| Crystal | Symmetry | Theory | Magnetic moment per atom [μB/atom] |
|---|---|---|---|
| SnBaGePN5 | P2_12_12_1 | r2SCAN+rVV10 | 0.0 |
| La10Se9S10 | P-4 | r2SCAN | 0.0 |
| Ag2RhIrS4 | P-3m1 | HSE06 | 0.0 |
| TiMgCu2O4 | P2/m | r2SCAN+U | 0.0 |
| NiBiO3 | R3 | r2SCAN+U | 0.0 |
| Ni4Co2TiHf3Mg2Sb6 | P3m1 | r2SCAN | 0.0 |
| AlOsP | Aea2 | r2SCAN+rVV10 | 0.0 |
| Cs5RbIn2Bi2As2 | C2 | r2SCAN+rVV10 | 0.0 |
| CdAg2GeTe4 | Pc | r2SCAN | 0.0 |
| VFeNi2B3 | Pnma | r2SCAN | 0.0 |
| VBiCs2O6 | Pnma | r2SCAN | 0.0 |
| SnZnP2O7 | P-1 | HSE06 | 0.0 |